GaAlB2N4 [No. 38], +1% uniaxial strain along [100] by DFT (PBEsol) (remark: without LO-TO splitting) -> maximum zone-center phonon frequency (no LO-TO splitting) 934 1/cm
Fe3Pt4Ni5 [No. 47], +2.4% uniaxial strain along [001], other dimensions held by DFT (r2SCAN) -> magnetization M 1.29 μB per atom